Computed values

CsCuBi₂S₄ (No. 11) by HSE06 hybrid DFT => length of lattice vector a 4.085 angstrom, b 14.44 angstrom, length of lattice vector c 7.376 angstrom